First-principles data

HSE run on InP [No. 194], at 2 GPa finished: frequency of the lowest Γ-point optical mode (negative values denote imaginary frequencies) = 72.33 1/cm
r²SCAN run on Ga3Al2N4P [R3m], +1% biaxial strain in the (10-10) plane, other dimensions held finished: frequency of the lowest Γ-point optical mode (negative values denote imaginary frequencies) = 73.81 1/cm
HSE06+D3(BJ) run on GeBiTe₃ [No. 148] finished: frequency of the lowest Γ-point optical mode (negative values denote imaginary frequencies) = 31.58 1/cm
r²SCAN run on YNi3Cu2 [P6/mmm], +1.5% biaxial strain in the (0001) plane, other dimensions held finished: frequency of the lowest Γ-point optical mode (negative values denote imaginary frequencies) = 59.50 1/cm
GGA-PBEsol run on YZrF₆ [No. 225] finished: frequency of the lowest Γ-point optical mode (negative values denote imaginary frequencies) = 59.10 1/cm
SG4 run on BaHOCl [No. 186] finished: frequency of the lowest Γ-point optical mode (negative values denote imaginary frequencies) = 24.38 1/cm, ε∞ (isotropic average) = 2.839, isotropically averaged refractive index n(λ → ∞) = 1.685, birefringence (ne − no) = -0.024
GGA-PBEsol run on NbCr7 [I4/mmm] finished: frequency of the lowest Γ-point optical mode (negative values denote imaginary frequencies) = 162.7 1/cm
GGA-PBEsol run on Y₂PdTe [No. 166] finished: frequency of the lowest Γ-point optical mode (negative values denote imaginary frequencies) = 101.7 1/cm, basal-plane ρe-ph at room temperature = 63.74 micro-ohm cm, e-ph resistivity at room temperature (I ∥ c) = 60.41 micro-ohm cm, EPC constant λ = 0.517, average distance an electron travels between collisions at room temperature = 4.199 nm
GGA-PBEsol run on AlSc₃GaN₅ [No. 160] finished: frequency of the lowest Γ-point optical mode (negative values denote imaginary frequencies) = 103.9 1/cm, phonon thermal conductivity perpendicular to the c-axis at room temperature = 9.199 W/(m·K)
SevenNet-0+D3(BJ) (machine-learned potential) run on SrMgPO₄F [No. 15] finished: frequency of the lowest Γ-point optical mode (negative values denote imaginary frequencies) = 52.03 1/cm
PET-OMat-S+D3(BJ) (machine-learned potential) run on LaScIn₂N₄ [No. 12] finished: frequency of the lowest Γ-point optical mode (negative values denote imaginary frequencies) = 91.47 1/cm
GGA-PBEsol run on BeCdO2 [I-42d], at 4.5 GPa finished: frequency of the lowest Γ-point optical mode (negative values denote imaginary frequencies) = 119.8 1/cm, lattice thermal conductivity at room temperature, averaged over x, y and z = 9.070 W/(m·K), phonon thermal conductivity perpendicular to the c-axis at room temperature = 9.365 W/(m·K), lattice thermal conductivity κL along c at room temperature = 8.480 W/(m·K), average lattice thermal conductivity of the isotopically pure crystal at room temperature = 9.319 W/(m·K)
r²SCAN run on HfNbTa₂Ge₂ [No. 63], at 2.5 GPa finished: frequency of the lowest Γ-point optical mode (negative values denote imaginary frequencies) = -43.73 1/cm
GGA-PBEsol run on Be₄SO₃ [No. 38] finished: frequency of the lowest Γ-point optical mode (negative values denote imaginary frequencies) = 134.6 1/cm, ε∞ (isotropic average) = 3.945, isotropically averaged refractive index n(λ → ∞) = 1.986
r²SCAN run on SrAg₅ [No. 216] finished: frequency of the lowest Γ-point optical mode (negative values denote imaginary frequencies) = 48.68 1/cm
HSEsol run on Rh₂CuAl [No. 123] (remark: doubtful: differences from other cells or methods may come from unequal k-meshes, smearings or other settings) finished: frequency of the lowest Γ-point optical mode (negative values denote imaginary frequencies) = 105.1 1/cm